| formula | space group | functional | volume per atom [Å3/atom] |
|---|---|---|---|
| tetragonal Ca3 O15 Ta5 | No. 127 | DFT (r2SCAN) | 12.9 |